DFT results

ordered Ba0.5Ca0.5Y2O4 [No. 216] by hybrid DFT (HSE06) → V/N 16.6 Å3/atom
Zr2AsN [No. 123] by DFT (PBEsol) → V/N 16.1 Å3/atom
Cs2GeCl5I [No. 107] by PET-OMat-S (machine-learned potential) → V/N 35.7 Å3/atom
Mg3ZnSe3Te [Pm] by PET-OMAD-S (machine-learned potential) → V/N 26.8 Å3/atom
Ti2Nb3N5 [No. 12] by PET-MAD-S 1.6 (machine-learned potential) → V/N 10.3 Å3/atom
TaTiVSnS8 [No. 10] by DFT-LDA → V/N 18.4 Å3/atom
Mg3MnO4 [No. 139] by SevenNet-0 (machine-learned potential) (remark: not the ground state) → V/N 10.2 Å3/atom
Ti2AgAu3 [No. 74] by PET-OMat-S (machine-learned potential) → V/N 17.5 Å3/atom